Q: What does BEEF-vdW against the same mixture relaxed again give for Sr23CePoTe7O48 in P-1 (compare: mixture)?
A: The ΔE vs. competing-phase mixture (BEEF-vdW) is 13 meV/atom.